HSE06 gives In adsorbed on free-standing single-layer GaSe (remark: such sites, shapes and spins missed their lab check) a vertical height of In above the outermost atomic layer of the monolayer, charge state 0 of 2.32 Å, a Bader charge on In (q = 0) of 0.57 e, a N_↑ − N_↓ (q = -1) of 0.0 μ_B, a nearest-neighbour In–Se distance in charge state -1 of 2.89 Å, a vertical height of In above the outermost atomic layer of the monolayer, charge state -1 of 2.22 Å and a Bader charge on In (q = -1) of 0.57 e.

r2SCAN predicts that Bi at the Σ9 (221)[1-10] symmetric tilt grain boundary in bcc Mo (one solute atom per 0.89 nm²) (remark: only its sign was checked against measurements) has a Rice-Wang embrittlement energy per solute atom, signed negative for embrittlers and positive for cohesion enhancers, solute at its lowest-energy site on either fracture surface of -2.95 eV and an areal change in separation energy caused by the solute, for the most favorable site on either fracture surface of -0.53 J/m².

optB86b-vdW on r²SCAN geometries gives a tungsten substitutional on gold (WAu) in cubic purple plague (AuAl2) (Fm-3m, #225) (remark: not checked against measurements) a solution energy of W relative to bulk W and bulk Au of 3.37 eV.

PBEsol ΔSCF on r²SCAN geometries gives a hafnium–calcium defect pair (HfZr–CaZr) in monoclinic zirconia (P2_1/c, #14) (charge -2, atom: O with 2 Zr at 2.11 to 2.19 Å, 1 Hf at 2.14 Å and 1 Ca at 2.29 Å, 2.1 Å from the defect) (remark: such values missed their lab check) an O 1s XPS chemical shift vs. the equivalent site in the defect-free crystal of -0.60 eV and an O 1s XPS chemical shift vs. the mean of all oxygen sites in the defect-free crystal of -0.38 eV.

harmonic transition-state theory on RPBE//rev-vdW-DF2 predicts that cleavage of the bond between Al and CH3CH(CH2)CH3 in CpAl(CH3CH(CH2)CH3)2* yielding CpAl(CH3CH(CH2)CH3)* + CH3CH(CH2)CH3* on the Al/Ru-terminated RuAl(110) slab (remark: the barrier may be too low, as DFT didn't follow the whole path) has a log10 γ at 300 °C, γ = reaction probability per gas-surface collision of -7.0.

ωB97M-V/SMD//B3LYP-D4 predicts that the aqueous cleavage of the Si-O bond of SiF3-OAl(OH)3⁻ (a cluster model of a silicate of Al) by water (helped by H3PO4) (3 additional explicit H₂O, etchant at 1 mol L⁻¹, associative reaction path) (remark: this method missed its lab check; includes the metal's uptake of water; the metal may hold too few waters; forms with a further bridge, which can be much lower, were left out) has a relative electronic energy of the pre-reactive complex (separated reactants set to zero) of -73.2 kJ/mol, an electronic energy of TS1 (Si–O bond formation and H transfer) relative to the separated reactants of -56.0 kJ/mol, an electronic energy of the first intermediate (adduct) relative to the separated reactants of -101.1 kJ/mol, a relative electronic energy of TS2 (2 H transfers, separated reactants as zero) of -80.8 kJ/mol, an E_el(INT2, adduct) − E_el(separated reactants) of -81.2 kJ/mol and a relative electronic energy of TS3 (Si–O bond forming, separated reactants = 0) of -53.9 kJ/mol.

r²SCAN molecular dynamics gives one impact of a neutral 50 eV Ar atom on β-Si3N4(0001) slab with 6.0 Si–H groups and 6.0 NH groups per nm² (impinging normally, impact parameters 0.10 Å (H, 0.6 Å above the top) and 0.53 Å (N, 0.2 Å below the top), slab 0 K) (remark: one trajectory, not a mean) an Ar projectile depth at deepest penetration (from the topmost host atom, positive downward) of 1.21 Å, a distance of closest approach between the projectile and any H atom of 1.29 Å, a distance of closest approach between the projectile and any N atom of 1.61 Å, a distance of closest approach between the projectile and any Si atom of 1.91 Å, a largest recoil energy imparted to any one silicon atom of the target of 3.26 eV and a largest recoil energy imparted to any one nitrogen atom of the target of 11.69 eV.

HSE06 on r²SCAN geometries gives a Ga atom (bonded to 5 O; 3.13 Å from the defect) at an O vacancy holding one H (charge +1; as H on metal; the missing O was bonded to 1 In, 1 Ga and 1 Zn; nearest metals Ga at 1.8 Å, Zn at 1.9 Å, In at 2.3 Å, Ga at 3.2 Å and Ga at 3.5 Å) in amorphous In-Ga-Zn oxide (In:Ga:Zn = 3:2:1) (remark: such values missed their lab check; a learned potential made the glass) a ⁷¹Ga quadrupolar coupling constant C_Q of -24.0 MHz.

r2SCAN predicts that an osmium substitutional on gallium (OsGa) in wurtzite gallium nitride (P6_3mc, #186) (defect charge of +1) (remark: such values missed their lab check, which had only other elements) has an initial-state Ga 2p core-level binding-energy shift relative to the perfect crystal, averaged over 3 atoms 3.1 Å from the defect center of 0.46 eV, an initial-state Ga 2p core-level binding-energy shift relative to the perfect crystal, averaged over 6 atoms 3.2 Å from the defect center of 0.47 eV and a defect-induced change in the 2p binding energy of one gallium atom 3.3 Å from the center of the defect (initial-state model, relative to the perfect crystal) of 0.41 eV.

HSE06 predicts that near-interfacial V_O defect with one Cl atom added, a-ZrO2 on a-Al2O3 (at a depth of 0.1 Å in amorphous Al2O3 from interface 1) (remark: one site in one model; includes a wider rearrangement of the stack; a lower structure may be missing; not checked against measurements) has a passivation energy with respect to molecular Cl2 for E_F at midgap of amorphous ZrO2 (exothermic < 0) of -0.70 eV and a passivation energy relative to HCl less 1/2 H2, E_F at midgap of amorphous ZrO2 (negative if exothermic) of 0.28 eV.

r²SCAN-D4/SMD//B3LYP-D4 with 12 explicit outer waters predicts that the aqueous-phase conversion of [Bi(C6H6O7)(H2O)5]⁺ to [Bi(C6H5O7)(H2O)4] with release of H2O and H⁺ (ligand, in any protonation state: citrate) (remark: the same calculation in ωB97M-V/SMD missed its lab check; the method's mean absolute error on like measurements is 2.6 log units) has an acid ionization constant (pK_a) at 25 °C of -1.3.

CCSD(T)//ωB97X-D3(BJ) gives the gas-phase dissociative electron attachment e⁻ + HiPr-fmd → iPr-fmd + H⁻ (parent molecule: N,N'-diisopropylformamidine) (remark: not checked against measurements) an E_th (thermochemical, 0 K) of 3.36 eV.